Relaxed structures from a DFT study of F at the coincidence interface of Cu(001) with TiN(001)

They can include metastable forms and reference structures, such as a clean host or a free molecule. Learned potentials proposed many of the starting structures, and made any amorphous part.

A slab (Cu105FN36Ti36), relaxed in r2SCAN with the first 31 atoms held:
178
Lattice="-7.5849 5.0566 0 -5.0566 -7.5849 0 0 0 35.75" pbc="T T F"
Ti -5.434 -5.484 12.796
N -3.381 -5.057 12.801
Ti -8.009 -3.838 12.8
Ti -3.754 -2.96 12.795
Ti -10.541 -2.147 12.797
Ti -6.322 -1.265 12.835
Ti -2.104 -0.383 12.797
N -0.001 -0.001 12.756
Ti -8.89 0.43 12.795
Ti -4.635 1.309 12.8
N -2.529 1.681 12.799
N -9.263 2.527 12.801
Ti -7.211 2.954 12.796
N -5.06 3.374 12.799
N -5.921 -3.395 12.881
N -8.451 -1.667 12.879
N -4.193 -0.863 12.879
N -6.724 0.865 12.881
Cu -6.232 -3.709 14.977
Cu -8.767 -1.352 14.977
Cu -3.877 -1.178 14.977
Cu -6.413 1.179 14.977
Cu -6.346 -6.317 15.24
Cu -1.272 -1.289 15.243
Cu -11.373 -1.241 15.243
Cu -6.299 3.787 15.24
Cu -8.835 -3.83 15.317
Cu -3.756 -3.778 15.316
Cu -8.888 1.248 15.316
Cu -3.809 1.3 15.317
Cu -6.322 -1.265 15.42
F -0.002 -0.001 4.534
Ti -0.002 -0.001 6.351
N -5.484 -5.461 6.532
N -8.008 -3.791 6.506
N -3.797 -2.95 6.505
N -10.519 -2.104 6.533
N -6.323 -1.265 6.516
N -2.126 -0.426 6.533
N -8.849 0.42 6.505
N -4.637 1.261 6.506
N -7.161 2.931 6.532
Ti -1.689 -2.527 6.648
Ti -10.957 -0.004 6.647
Ti -2.528 1.686 6.648
Ti -5.061 3.369 6.648
Ti -5.9 -3.362 6.666
Ti -8.42 -1.688 6.665
Ti -4.226 -0.842 6.666
Ti -6.745 0.832 6.666
N -5.899 -3.377 8.628
N -1.69 -2.53 8.603
N -8.434 -1.689 8.628
N -4.211 -0.841 8.628
N -10.955 -0.001 8.603
N -0.002 -0.001 8.565
N -6.747 0.847 8.628
N -2.531 1.687 8.604
N -5.058 3.368 8.604
Ti -5.47 -5.516 8.651
Ti -8.002 -3.787 8.659
Ti -3.802 -2.943 8.659
Ti -10.573 -2.119 8.651
Ti -6.323 -1.265 8.68
Ti -2.072 -0.412 8.652
Ti -8.843 0.413 8.659
Ti -4.644 1.257 8.659
Ti -7.175 2.986 8.651
Ti -3.372 -5.06 10.702
Ti -5.904 -3.367 10.729
Ti -1.688 -2.527 10.702
Ti -8.424 -1.684 10.732
Ti -4.221 -0.846 10.731
Ti -0.002 0 10.733
Ti -6.741 0.836 10.729
Ti -2.528 1.685 10.703
Ti -5.061 3.37 10.703
N -5.476 -5.481 10.762
N -8.007 -3.792 10.777
N -3.796 -2.95 10.775
N -10.537 -2.111 10.763
N -6.323 -1.265 10.806
N -2.108 -0.419 10.764
N -8.85 0.42 10.775
N -4.638 1.262 10.777
N -7.169 2.951 10.762
Cu -7.554 -5.035 16.999
Cu -5.082 -5.042 16.961
Cu -7.584 -2.553 16.998
Cu -10.1 -2.506 16.961
Cu -5.034 -2.526 16.998
Cu -2.552 -2.496 17
Cu -10.093 -0.032 17.001
Cu -7.612 -0.003 16.998
Cu -5.062 0.024 17.001
Cu -2.545 -0.024 16.963
Cu -0.002 -0.001 16.988
Cu -7.563 2.513 16.96
Cu -5.091 2.506 17.001
Cu -6.325 -6.326 18.77
Cu -8.862 -3.796 18.776
Cu -6.313 -3.788 18.788
Cu -3.791 -3.805 18.776
Cu -11.385 -1.261 18.768
Cu -8.847 -1.275 18.787
Cu -6.324 -1.265 18.783
Cu -3.798 -1.254 18.79
Cu -1.26 -1.268 18.771
Cu -8.855 1.278 18.777
Cu -6.335 1.26 18.789
Cu -3.782 1.269 18.778
Cu -6.32 3.799 18.77
Cu -5.057 -7.583 20.568
Cu -7.583 -5.053 20.572
Cu -5.06 -5.063 20.568
Cu -10.123 -2.523 20.568
Cu -7.59 -2.534 20.575
Cu -5.052 -2.531 20.572
Cu -2.534 -2.528 20.572
Cu -10.114 -0.003 20.568
Cu -7.596 0.001 20.572
Cu -5.059 0.007 20.569
Cu -2.522 -0.002 20.569
Cu -7.584 2.536 20.572
Cu -5.061 2.529 20.569
Cu -6.324 -1.263 22.344
Cu -3.79 1.265 22.349
Cu -6.321 -6.32 22.362
Cu -8.856 -3.79 22.353
Cu -6.319 -3.793 22.358
Cu -3.793 -3.798 22.36
Cu -11.381 -1.262 22.363
Cu -8.854 -1.266 22.363
Cu -3.795 -1.262 22.354
Cu -1.263 -1.263 22.356
Cu -8.854 1.267 22.354
Cu -6.325 1.266 22.354
Cu -6.322 3.798 22.362
Cu -7.591 -5.051 24.144
Cu -7.582 -2.529 24.144
Cu -5.059 -2.523 24.141
Cu -2.53 -2.523 24.144
Cu -7.585 0 24.141
Cu -5.06 0.002 24.14
Cu -2.532 0.001 24.142
Cu -7.589 2.526 24.145
Cu -5.059 2.526 24.141
Cu -5.061 -5.053 24.154
Cu -10.114 -2.528 24.154
Cu -10.112 0.003 24.153
Cu -0.004 0 24.155
Cu -6.325 -6.317 25.94
Cu -8.856 -3.786 25.944
Cu -6.318 -3.794 25.944
Cu -3.794 -3.79 25.941
Cu -11.38 -1.261 25.938
Cu -8.849 -1.264 25.942
Cu -6.321 -1.263 25.937
Cu -3.795 -1.259 25.937
Cu -1.262 -1.259 25.944
Cu -8.856 1.262 25.944
Cu -6.325 1.263 25.937
Cu -3.796 1.267 25.936
Cu -6.323 3.793 25.941
Cu -7.601 -5.052 27.674
Cu -5.087 -5.029 27.704
Cu -10.09 -2.551 27.705
Cu -7.573 -2.529 27.674
Cu -5.053 -2.515 27.673
Cu -2.528 -2.512 27.674
Cu -10.092 0.028 27.704
Cu -7.577 -0.003 27.674
Cu -5.059 0.003 27.671
Cu -2.541 0.006 27.675
Cu -0.027 -0.025 27.702
Cu -7.589 2.517 27.675
Cu -5.064 2.519 27.672
Cu -11.383 -1.263 29.239

A slab (Cu104FN36Ti36), relaxed in r2SCAN with the first 31 atoms held:
177
Lattice="-7.5849 5.0566 0 -5.0566 -7.5849 0 0 0 35.75" pbc="T T F"
Ti -5.434 -5.484 12.796
N -3.381 -5.057 12.801
Ti -8.009 -3.838 12.8
Ti -3.754 -2.96 12.795
Ti -10.541 -2.147 12.797
Ti -6.322 -1.265 12.835
Ti -2.104 -0.383 12.797
N -0.001 -0.001 12.756
Ti -8.89 0.43 12.795
Ti -4.635 1.309 12.8
N -2.529 1.681 12.799
N -9.263 2.527 12.801
Ti -7.211 2.954 12.796
N -5.06 3.374 12.799
N -5.921 -3.395 12.881
N -8.451 -1.667 12.879
N -4.193 -0.863 12.879
N -6.724 0.865 12.881
Cu -6.232 -3.709 14.977
Cu -8.767 -1.352 14.977
Cu -3.877 -1.178 14.977
Cu -6.413 1.179 14.977
Cu -6.346 -6.317 15.24
Cu -1.272 -1.289 15.243
Cu -11.373 -1.241 15.243
Cu -6.299 3.787 15.24
Cu -8.835 -3.83 15.317
Cu -3.756 -3.778 15.316
Cu -8.888 1.248 15.316
Cu -3.809 1.3 15.317
Cu -6.322 -1.265 15.42
N -5.481 -5.48 6.497
N -8.008 -3.792 6.499
N -3.796 -2.951 6.499
N -10.537 -2.107 6.498
N -6.323 -1.265 6.51
N -2.108 -0.423 6.498
N -8.85 0.421 6.499
N -4.637 1.262 6.499
N -7.164 2.95 6.497
Ti -1.691 -2.53 6.649
Ti -10.955 0 6.648
Ti -0.002 -0.001 6.64
Ti -2.531 1.688 6.649
Ti -5.058 3.367 6.649
Ti -5.899 -3.368 6.661
Ti -8.425 -1.689 6.661
Ti -4.22 -0.841 6.661
Ti -6.746 0.838 6.661
N -5.9 -3.369 8.628
N -1.689 -2.528 8.605
N -8.426 -1.688 8.629
N -4.219 -0.842 8.629
N -10.956 -0.002 8.605
N -0.002 -0.001 8.594
N -6.745 0.839 8.628
N -2.53 1.686 8.606
N -5.059 3.369 8.606
Ti -5.478 -5.474 8.655
Ti -8.005 -3.792 8.66
Ti -3.796 -2.947 8.66
Ti -10.532 -2.11 8.656
Ti -6.323 -1.265 8.674
Ti -2.113 -0.421 8.656
Ti -8.85 0.417 8.66
Ti -4.64 1.262 8.66
Ti -7.167 2.944 8.655
Ti -5.904 -3.371 10.73
Ti -1.688 -2.526 10.706
Ti -8.428 -1.686 10.731
Ti -4.217 -0.844 10.732
Ti -10.957 -0.004 10.706
Ti -0.002 -0.001 10.709
Ti -6.741 0.841 10.73
Ti -2.529 1.685 10.707
Ti -5.06 3.37 10.707
N -5.477 -5.478 10.764
N -8.006 -3.791 10.775
N -3.797 -2.949 10.773
N -10.535 -2.11 10.765
N -6.323 -1.265 10.803
N -2.111 -0.42 10.765
N -8.849 0.419 10.773
N -4.639 1.261 10.775
N -7.169 2.948 10.764
Cu -7.555 -5.036 17
Cu -5.082 -5.043 16.961
Cu -7.585 -2.554 16.998
Cu -10.101 -2.506 16.962
Cu -5.034 -2.527 16.999
Cu -2.553 -2.498 17.001
Cu -10.094 -0.032 17.002
Cu -7.613 -0.004 16.999
Cu -5.062 0.024 17
Cu -2.545 -0.024 16.963
Cu -0.003 -0.002 16.988
Cu -7.564 2.513 16.961
Cu -5.091 2.505 17.001
Cu -6.326 -6.328 18.77
Cu -8.863 -3.798 18.776
Cu -6.314 -3.789 18.788
Cu -3.792 -3.806 18.776
Cu -11.386 -1.263 18.769
Cu -8.848 -1.277 18.787
Cu -6.324 -1.266 18.781
Cu -3.8 -1.255 18.788
Cu -1.262 -1.269 18.771
Cu -8.855 1.275 18.776
Cu -6.334 1.257 18.788
Cu -3.784 1.267 18.777
Cu -6.321 3.797 18.77
Cu -7.586 -5.056 20.569
Cu -5.062 -5.063 20.569
Cu -10.123 -2.528 20.569
Cu -7.59 -2.535 20.572
Cu -5.054 -2.531 20.572
Cu -2.536 -2.529 20.568
Cu -10.113 -0.004 20.569
Cu -7.595 -0.001 20.572
Cu -5.06 0.004 20.573
Cu -2.526 -0.004 20.569
Cu -0.004 -0.001 20.568
Cu -7.585 2.532 20.568
Cu -5.062 2.524 20.569
Cu -6.326 -1.267 22.349
Cu -6.327 -6.322 22.36
Cu -8.854 -3.796 22.352
Cu -6.325 -3.794 22.356
Cu -3.794 -3.796 22.358
Cu -11.383 -1.265 22.356
Cu -8.852 -1.271 22.361
Cu -3.796 -1.264 22.359
Cu -1.267 -1.269 22.354
Cu -8.854 1.268 22.352
Cu -6.328 1.263 22.36
Cu -3.792 1.264 22.355
Cu -6.326 3.79 22.36
Cu -5.064 -5.056 24.142
Cu -10.115 -2.533 24.142
Cu -5.059 -2.534 24.145
Cu -10.114 0.001 24.141
Cu -7.595 -0.004 24.145
Cu -5.062 -0.002 24.14
Cu -2.527 -0.001 24.147
Cu -0.007 -0.005 24.142
Cu -5.063 2.529 24.146
Cu -7.593 -5.052 24.155
Cu -7.585 -2.536 24.155
Cu -2.529 -2.527 24.155
Cu -7.595 2.523 24.157
Cu -11.382 -1.266 25.904
Cu -6.326 -1.269 25.928
Cu -3.796 -1.266 25.929
Cu -6.329 1.261 25.928
Cu -3.796 1.264 25.928
Cu -6.311 -6.321 25.956
Cu -8.867 -3.781 25.956
Cu -6.313 -3.808 25.958
Cu -3.796 -3.809 25.957
Cu -8.868 -1.269 25.957
Cu -1.256 -1.254 25.957
Cu -8.869 1.249 25.959
Cu -6.326 3.804 25.957
Cu -7.613 -5.06 27.671
Cu -5.099 -5.023 27.721
Cu -10.084 -2.566 27.719
Cu -7.567 -2.53 27.672
Cu -5.053 -2.508 27.668
Cu -2.534 -2.505 27.674
Cu -10.081 0.034 27.724
Cu -7.568 -0.011 27.669
Cu -5.062 -0.001 27.663
Cu -2.554 0.006 27.669
Cu -0.041 -0.041 27.717
Cu -7.59 2.503 27.675
Cu -5.071 2.504 27.667
F -11.393 -1.249 28.909

A slab (Cu104FN36Ti36), relaxed in r2SCAN with the first 31 atoms held:
177
Lattice="-7.5849 5.0566 0 -5.0566 -7.5849 0 0 0 35.75" pbc="T T F"
Ti -5.434 -5.484 12.796
N -3.381 -5.057 12.801
Ti -8.009 -3.838 12.8
Ti -3.754 -2.96 12.795
Ti -10.541 -2.147 12.797
Ti -6.322 -1.265 12.835
Ti -2.104 -0.383 12.797
N -0.001 -0.001 12.756
Ti -8.89 0.43 12.795
Ti -4.635 1.309 12.8
N -2.529 1.681 12.799
N -9.263 2.527 12.801
Ti -7.211 2.954 12.796
N -5.06 3.374 12.799
N -5.921 -3.395 12.881
N -8.451 -1.667 12.879
N -4.193 -0.863 12.879
N -6.724 0.865 12.881
Cu -6.232 -3.709 14.977
Cu -8.767 -1.352 14.977
Cu -3.877 -1.178 14.977
Cu -6.413 1.179 14.977
Cu -6.346 -6.317 15.24
Cu -1.272 -1.289 15.243
Cu -11.373 -1.241 15.243
Cu -6.299 3.787 15.24
Cu -8.835 -3.83 15.317
Cu -3.756 -3.778 15.316
Cu -8.888 1.248 15.316
Cu -3.809 1.3 15.317
Cu -6.322 -1.265 15.42
N -5.481 -5.48 6.498
N -8.008 -3.792 6.499
N -3.796 -2.95 6.499
N -10.537 -2.107 6.498
N -6.323 -1.265 6.51
N -2.108 -0.423 6.498
N -8.849 0.421 6.499
N -4.637 1.262 6.499
N -7.164 2.95 6.498
Ti -1.691 -2.53 6.649
Ti -10.955 0 6.649
Ti -0.002 -0.001 6.64
Ti -2.531 1.688 6.649
Ti -5.058 3.367 6.649
Ti -5.899 -3.368 6.661
Ti -8.425 -1.688 6.661
Ti -4.22 -0.841 6.661
Ti -6.746 0.838 6.661
N -5.9 -3.369 8.628
N -1.689 -2.528 8.605
N -8.426 -1.687 8.629
N -4.219 -0.842 8.629
N -10.956 -0.002 8.605
N -0.002 -0.001 8.594
N -6.745 0.839 8.628
N -2.529 1.686 8.606
N -5.059 3.369 8.606
Ti -5.478 -5.474 8.655
Ti -8.005 -3.792 8.66
Ti -3.796 -2.947 8.66
Ti -10.532 -2.109 8.656
Ti -6.322 -1.265 8.674
Ti -2.113 -0.421 8.656
Ti -8.85 0.417 8.66
Ti -4.64 1.262 8.66
Ti -7.167 2.944 8.655
Ti -5.903 -3.371 10.73
Ti -1.688 -2.526 10.706
Ti -8.428 -1.686 10.731
Ti -4.217 -0.844 10.731
Ti -10.957 -0.004 10.706
Ti -0.002 -0.001 10.709
Ti -6.741 0.841 10.73
Ti -2.529 1.685 10.707
Ti -5.06 3.37 10.708
N -5.477 -5.478 10.764
N -8.006 -3.791 10.775
N -3.797 -2.949 10.773
N -10.534 -2.11 10.765
N -6.323 -1.265 10.803
N -2.111 -0.42 10.765
N -8.849 0.419 10.773
N -4.639 1.261 10.775
N -7.169 2.948 10.764
Cu -7.555 -5.036 17.002
Cu -5.081 -5.044 16.961
Cu -7.584 -2.555 16.998
Cu -10.1 -2.506 16.962
Cu -5.032 -2.526 16.997
Cu -2.551 -2.498 17.003
Cu -10.094 -0.032 17.002
Cu -7.612 -0.003 16.998
Cu -5.061 0.025 16.999
Cu -2.545 -0.025 16.961
Cu -0.002 -0.001 16.989
Cu -7.563 2.513 16.963
Cu -5.091 2.506 17.002
Cu -6.326 -6.328 18.772
Cu -8.862 -3.796 18.777
Cu -6.31 -3.789 18.786
Cu -3.792 -3.805 18.776
Cu -11.384 -1.262 18.77
Cu -8.846 -1.276 18.789
Cu -6.323 -1.265 18.78
Cu -3.798 -1.254 18.788
Cu -1.26 -1.268 18.772
Cu -8.853 1.275 18.778
Cu -6.333 1.258 18.79
Cu -3.783 1.267 18.778
Cu -6.32 3.798 18.773
Cu -7.583 -5.053 20.57
Cu -5.061 -5.063 20.569
Cu -10.12 -2.526 20.571
Cu -7.585 -2.536 20.572
Cu -5.052 -2.529 20.571
Cu -2.535 -2.529 20.57
Cu -10.112 -0.001 20.569
Cu -7.592 -0.001 20.574
Cu -5.058 0.003 20.573
Cu -2.525 -0.003 20.571
Cu -0.001 0.001 20.569
Cu -7.584 2.533 20.57
Cu -5.058 2.524 20.57
Cu -6.323 -6.322 22.361
Cu -8.852 -3.792 22.357
Cu -6.318 -3.794 22.36
Cu -3.795 -3.797 22.357
Cu -11.38 -1.261 22.359
Cu -8.85 -1.267 22.358
Cu -6.322 -1.268 22.351
Cu -3.794 -1.264 22.362
Cu -1.266 -1.264 22.356
Cu -8.853 1.265 22.357
Cu -6.324 1.262 22.358
Cu -3.788 1.262 22.354
Cu -6.321 3.794 22.357
Cu -5.059 -7.579 24.145
Cu -7.578 -5.056 24.148
Cu -7.579 -2.532 24.148
Cu -2.539 -2.529 24.148
Cu -10.119 0.002 24.148
Cu -7.581 -0.008 24.149
Cu -5.057 -0.007 24.143
Cu -7.59 2.528 24.14
Cu -5.053 2.526 24.139
Cu -5.058 -5.053 24.156
Cu -10.12 -2.522 24.151
Cu -5.058 -2.533 24.154
Cu -2.529 -0.001 24.159
Cu -8.85 -3.792 25.933
Cu -8.849 -1.265 25.929
Cu -1.268 -1.263 25.926
Cu -8.851 1.263 25.934
Cu -6.32 1.262 25.922
Cu -3.79 1.261 25.926
Cu -6.323 3.792 25.922
Cu -6.307 -6.304 25.968
Cu -6.31 -3.794 25.973
Cu -3.805 -3.792 25.972
Cu -6.306 -1.285 25.966
Cu -3.809 -1.281 25.968
Cu -11.394 -1.245 25.965
Cu -7.638 -5.07 27.666
Cu -10.134 -2.533 27.667
Cu -7.637 -2.517 27.665
Cu -2.477 -2.515 27.665
Cu -10.062 -0.014 27.664
Cu -7.566 0.003 27.667
Cu -5.053 0.041 27.667
Cu -2.529 -0.001 27.671
Cu -7.571 2.516 27.664
Cu -5.073 2.538 27.662
Cu -7.591 5.014 27.667
Cu -5.06 -5.139 27.788
Cu -5.055 -2.448 27.788
F -5.047 -3.793 29.195

A slab (Cu104FN36Ti36), relaxed in r2SCAN with the first 31 atoms held:
177
Lattice="-7.5849 5.0566 0 -5.0566 -7.5849 0 0 0 35.75" pbc="T T F"
Ti -5.434 -5.484 12.796
N -3.381 -5.057 12.801
Ti -8.009 -3.838 12.8
Ti -3.754 -2.96 12.795
Ti -10.541 -2.147 12.797
Ti -6.322 -1.265 12.835
Ti -2.104 -0.383 12.797
N -0.001 -0.001 12.756
Ti -8.89 0.43 12.795
Ti -4.635 1.309 12.8
N -2.529 1.681 12.799
N -9.263 2.527 12.801
Ti -7.211 2.954 12.796
N -5.06 3.374 12.799
N -5.921 -3.395 12.881
N -8.451 -1.667 12.879
N -4.193 -0.863 12.879
N -6.724 0.865 12.881
Cu -6.232 -3.709 14.977
Cu -8.767 -1.352 14.977
Cu -3.877 -1.178 14.977
Cu -6.413 1.179 14.977
Cu -6.346 -6.317 15.24
Cu -1.272 -1.289 15.243
Cu -11.373 -1.241 15.243
Cu -6.299 3.787 15.24
Cu -8.835 -3.83 15.317
Cu -3.756 -3.778 15.316
Cu -8.888 1.248 15.316
Cu -3.809 1.3 15.317
Cu -6.322 -1.265 15.42
F -4.221 -0.846 4.546
Ti -4.223 -0.84 6.361
N -5.48 -5.481 6.504
N -8.009 -3.791 6.505
N -3.792 -2.969 6.535
N -10.538 -2.107 6.505
N -6.338 -1.268 6.543
N -2.091 -0.42 6.534
N -8.85 0.419 6.505
N -4.64 1.279 6.534
N -7.164 2.951 6.504
Ti -12.639 -2.528 6.646
Ti -1.695 -2.528 6.648
Ti -2.533 1.685 6.648
Ti -5.896 -3.364 6.66
Ti -8.428 -1.69 6.666
Ti -10.953 -0.007 6.654
Ti -6.742 0.835 6.66
Ti -5.059 3.372 6.654
N -3.372 -5.051 8.606
N -5.9 -3.37 8.626
N -1.689 -2.529 8.604
N -8.418 -1.686 8.629
N -4.218 -0.843 8.596
N -0.009 -0.003 8.594
N -6.746 0.839 8.626
N -2.529 1.687 8.604
N -5.058 3.361 8.607
Ti -5.472 -5.479 8.655
Ti -8.01 -3.789 8.659
Ti -3.802 -2.909 8.658
Ti -10.53 -2.11 8.661
Ti -6.284 -1.257 8.672
Ti -2.156 -0.43 8.654
Ti -8.853 0.413 8.659
Ti -4.633 1.224 8.659
Ti -7.164 2.949 8.655
Ti -5.056 -7.584 10.709
Ti -5.903 -3.372 10.723
Ti -1.689 -2.526 10.702
Ti -8.428 -1.686 10.731
Ti -10.957 -0.008 10.706
Ti -6.741 0.841 10.725
Ti -2.529 1.685 10.703
Ti -5.059 3.372 10.707
N -5.478 -5.478 10.765
N -8.005 -3.792 10.776
N -3.797 -2.946 10.772
N -10.534 -2.111 10.768
N -6.319 -1.265 10.803
Ti -4.219 -0.842 10.766
N -2.113 -0.42 10.763
N -8.848 0.42 10.774
N -4.638 1.258 10.774
N -7.169 2.947 10.765
Cu -7.551 -5.034 16.999
Cu -5.079 -5.042 16.962
Cu -7.581 -2.553 16.998
Cu -10.098 -2.505 16.961
Cu -5.03 -2.525 16.998
Cu -2.549 -2.497 17.001
Cu -10.091 -0.032 17.001
Cu -7.609 -0.003 16.998
Cu -5.059 0.024 17.001
Cu -2.543 -0.023 16.963
Cu 0 0 16.988
Cu -7.56 2.513 16.959
Cu -5.087 2.506 17.002
Cu -6.321 -6.325 18.77
Cu -8.855 -3.795 18.776
Cu -6.308 -3.787 18.788
Cu -3.787 -3.804 18.776
Cu -11.38 -1.261 18.768
Cu -8.841 -1.275 18.787
Cu -6.318 -1.266 18.783
Cu -3.793 -1.254 18.791
Cu -1.255 -1.268 18.77
Cu -8.849 1.278 18.776
Cu -6.329 1.261 18.788
Cu -3.776 1.27 18.779
Cu -6.315 3.8 18.768
Cu -7.576 -5.052 20.573
Cu -5.052 -5.063 20.569
Cu -12.636 -2.525 20.565
Cu -10.116 -2.522 20.567
Cu -7.582 -2.532 20.576
Cu -5.045 -2.532 20.572
Cu -2.526 -2.529 20.57
Cu -10.106 -0.002 20.568
Cu -7.587 0.001 20.569
Cu -5.051 0.008 20.568
Cu -2.514 -0.001 20.569
Cu -7.577 2.537 20.569
Cu -5.054 2.531 20.566
Cu -6.314 -1.261 22.344
Cu -3.784 1.268 22.346
Cu -6.312 -6.321 22.363
Cu -8.849 -3.788 22.354
Cu -6.31 -3.791 22.359
Cu -3.782 -3.798 22.36
Cu -11.372 -1.264 22.362
Cu -8.844 -1.263 22.363
Cu -3.784 -1.262 22.351
Cu -1.254 -1.265 22.355
Cu -8.841 1.268 22.352
Cu -6.315 1.27 22.351
Cu -6.316 3.799 22.36
Cu -7.585 -5.05 24.141
Cu -7.572 -2.524 24.143
Cu -5.044 -2.522 24.14
Cu -2.51 -2.526 24.142
Cu -7.572 0.011 24.141
Cu -5.049 0.005 24.137
Cu -2.523 0.001 24.138
Cu -5.057 2.529 24.14
Cu -5.049 -5.056 24.152
Cu -10.105 -2.527 24.151
Cu -10.098 0.005 24.15
Cu -7.577 2.526 24.156
Cu -7.581 5.047 24.153
Cu -6.319 -6.322 25.928
Cu -8.851 -3.78 25.934
Cu -6.306 -3.793 25.932
Cu -3.775 -3.795 25.932
Cu -11.371 -1.272 25.922
Cu -8.835 -1.252 25.931
Cu -6.304 -1.254 25.929
Cu -3.772 -1.262 25.926
Cu -3.796 1.271 25.925
Cu -1.233 -1.28 25.961
Cu -8.819 1.284 25.966
Cu -6.331 1.285 25.961
Cu -6.332 3.773 25.959
Cu -2.541 -2.515 27.649
Cu -7.58 -5.05 27.663
Cu -5.073 -5.024 27.697
Cu -10.079 -2.547 27.686
Cu -7.56 -2.535 27.664
Cu -5.048 -2.517 27.664
Cu -10.083 0.024 27.682
Cu -7.565 -0.025 27.653
Cu -5.043 0 27.654
Cu -2.53 0.008 27.653
Cu -0.016 0.006 27.67
Cu -5.024 2.522 27.651
Cu -11.364 -1.261 29.227
